DFT results

Task: estimate the HSE06 hybrid DFT result for O-site P (site 5 of 8) in ordered Mg0.125Cd0.125Zn0.75O (Pm) (1 of 16 replaced).
Answer: energy of substitution 5.15 eV

Task: estimate the GAM result for a neutral K vacancy in KTaO3 (C2/m) (30-atom cell).
Answer: net μ_spin per cell 1 μ_B and maximum local spin moment 0.445 μ_B

Q: What does DFT (PBEsol) give for a neutral vacant Nb site in SrNbO3 (R-3c) (40-atom supercell, referenced to the pure elements)?
A: The formation energy is 2.07 eV.

Q: What does r2SCAN meta-GGA give for a neutral vacant Br site in Ba2F2BrI (P4mm) (24-atom supercell, referenced to the pure elements)?
A: The formation energy is 4.54 eV.

Q: What does HSE12s+SOC give for the (11-20) surface of HfTaB4 (P6/mmm) (9.3 Å film)?
A: The WF is 4.94 eV.

Q: What does r2SCAN meta-GGA give for the (110) face of TlPS3 (Immm) (5.1 Å thick film)?
A: The electron affinity (EA) is 3.69 eV.

Q: What does DFT (PBEsol) give for a slab cut parallel to the (001) plane of Mn3P (ca. 9 Å thick, outermost manganese exchanged for vanadium) (remark: doubtful)?
A: The net magnetic moment μ is 0.48 μ_B/atom.

Q: What does r2SCAN meta-GGA give for TiFeIrGa (F-43m)?
A: The computed Eg is 0.24 eV.

Q: What does r2SCAN meta-GGA give for the (010) face of Y2ZnSn (P21/m) (6.3 Å thick film)?
A: The density of states within about 0.2 eV of the Fermi energy is 0.841 states/eV per atom.

Task: estimate the PET-OMat-S (machine-learned potential) result for Sc4RhCu2Ga (R-3m).
Answer: E_form -0.56 eV/atom

Task: estimate the DFT-LDA result for stannite Cu2FeSnS4 (remark: not the ground state).
Answer: net magnetic moment μ 0.44 μ_B/atom

Q: What does r2SCAN meta-GGA give for the (100) face of marcasite-type NiSe2 (Pnnm) (4.8 Å thick film)?
A: The surface energy is 0.78 J/m2.